Formula	Symmetry	System	Theory	Remark	Result	observed
Cr2AlB	P63/mmc	-1.6% uniaxial strain along [11-20]	DFT-PBEsol	-	DOS within ~0.2 eV of E_F 0.887 states/eV per atom; energy difference ΔE with respect to the unstrained lattice 2.320 meV/atom; uniaxial stress σ (positive in tension) -4.220 GPa	-
Zr-Mo-Zn compound ZrMoZn4	F-43m, cubic	ε_biax = +0.5% in the (111) plane	DFT (LDA)	-	V/N 14.4 A^3/atom	-
NbSe2Cl2	C2/m, monoclinic	-	r²SCAN+D3(BJ)	-	calculated minimum direct band gap 0.935 eV	-
MgAl2O4	Cmcm	-	WC	doubtful: it includes the strain energy of another functional's geometry	ΔH_f -3.03 eV/atom	MgAl2O4 (Fd-3m): formation enthalpy -2310.4 kJ/mol (298 K)
Mo-Cu-Al compound Mo3CuAl2	Pm, monoclinic	at the lattice parameters of Ti3CuAl2	DFT (LDA)	-	DOS within ~0.2 eV of E_F 0.745 states/eV per atom	-
Na3LiO2	P-4m2	-	DFT-PBEsol	without LO-TO splitting	ω_max(Γ) 410 cm^-1	-
CaMg3C8	Immm	-	PET-OMAD-S (machine-learned potential)	-	ω_max(Γ) of the simulation cell 1965 cm^-1	-
WCo5	P-62m	-	RPA@PBEsol	doubtful: it includes the strain energy of another functional's geometry	ΔH_f 0.11 eV/atom	-
Re-Al-Sn compound ReAlSn	I4mm, tetragonal	-	SOGGA	-	Voigt–Reuss–Hill shear modulus 130.4 GPa; isotropic Young's modulus in the Voigt–Reuss–Hill (VRH) scheme 316.7 GPa; c11 315.6 GPa; c12 121.0 GPa; c13 117.4 GPa	-
ScGaAlN3	P-3m1	-	DFT-HSE06	-	calculated bandgap 1.81 eV	-
Cu2HgGeS2Se2	C2, monoclinic	-	PET-OMat-S+D3(BJ) (machine-learned potential)	-	K_0 68 GPa	-
Z phase (NbCrN)	-	+4.5% shear, axes [100] and [001]	SOGGA	-	DOS within ~0.2 eV of E_F 0.377 states/eV per atom; energy difference ΔE with respect to the unstrained lattice 9.077 meV/atom; τ 5.932 GPa	-
HfZrN2O	I4mm	-	SCAN	doubtful: it includes the strain energy of another functional's geometry	ΔH_f -2.47 eV/atom	-
zirconium gold phosphide ZrAu5P	P4/mmm, tetragonal	-	PET-MAD-S 1.6 (machine-learned potential)	-	K_0 116 GPa	-
Cs2Cd2SPo2	C2/m, monoclinic	-	DFT-r2SCAN	-	V/N 40.0 A^3/atom	-
barium magnesium cadmium antimonide Ba2MgCd3Sb4	C222, orthorhombic	-	DFT-r2SCAN	-	ω_max(Γ) of the simulation cell 226.7 cm^-1; enthalpy of mixing ΔH_mix from the I4/mmm end members BaMg2Sb2 and BaCd2Sb2 -4.698 meV/atom	-
Hf-Zr-Au-Al compound Hf3ZrAu4Al4	Imm2, orthorhombic	-	DFT-HSE06	doubtful: the cells may differ in a second way, such as a distortion that only some of them made, so their differences needn't come from the stated change	DOS within ~0.4 eV of E_F 0.225 states/eV per atom	-
Sc3Te2Se	P-3m1, trigonal	-	DFT-r2SCAN	without LO-TO splitting	ω_max(Γ) 235 cm^-1	-
Hf2SiPTe2	P-4m2, tetragonal	-	r²SCAN-L	doubtful: it includes the strain energy of another functional's geometry	ΔH_f -0.82 eV/atom	-
strontium lead tungsten oxide SrPbWO6	P312, trigonal	-	TASK	-	calculated minimum direct band gap 2.425 eV	-
ZnGa2GeO6	P-3m1	-	HSE06+D3(BJ)	doubtful: it includes the strain energy of another functional's geometry	ΔH_f -1.68 eV/atom	-
Fe-Pd-Al compound Fe2Pd2Al	R-3m, rhombohedral	-	DFT-PBEsol	-	DOS within ~0.2 eV of E_F 0.820 states/eV per atom; spin polarization around the Fermi energy -53.70 %; Voigt–Reuss–Hill shear modulus 49.84 GPa; isotropic Young's modulus in the Voigt–Reuss–Hill (VRH) scheme 136.6 GPa; c11 294.1 GPa; c12 152.4 GPa	-
VSi	P213	-	TPSS	-	V/N 13.0 A^3/atom	-
YPtNi	Imma	-	r²SCAN+rVV10	-	ΔH_f -0.86 eV/atom	-
half-Heusler ZrPdSn	-	ε_biax = -1% in the (111) plane	optB88-vdW	-	calculated bandgap 0.42 eV	-
δ-Pd2Al3	P-3m1, trigonal	P = 1.5 GPa	PET-OMAD-S (machine-learned potential)	-	lowest ω_opt(Γ) (< 0 if imaginary) 149.1 cm^-1	-
rubidium potassium sodium arsenide RbK3Na2As2	P3m1, trigonal	-	DFT-HSE06	-	cell parameter a 5.362 Å; length of lattice vector c 10.80 Å; mass per unit volume 2.460 g/cm3; ⟨d_NN⟩ 3.304 Å; distance from arsenic to the closest atom in its first coordination shell 3.096 Å; maximum distance from As to its first-shell neighbors 3.096 Å	-
Tl2AgIrCl6	P-3m1	-	DFT-PBEsol	-	V/N 27.0 A^3/atom	-
La-Ti-Zn compound LaTi2Zn	P4/mmm, tetragonal	-	optB88-vdW	doubtful: it includes the strain energy of another functional's geometry	ΔH_f 0.14 eV/atom	-
GaAl2As2Bi	Cm	-	ωB97X	-	calculated minimum direct band gap 4.927 eV	-
Ta-Rh-Ag-Cu compound TaRhAgCu	F-43m, cubic	-	AM05	-	ΔH_f 0.10 eV/atom	-
Ba-La-Ni-Bi compound BaLaNi2Bi2	P-3m1, trigonal	-	DFT-PBEsol	-	lowest ω_opt(Γ) (< 0 if imaginary) 19.65 cm^-1	-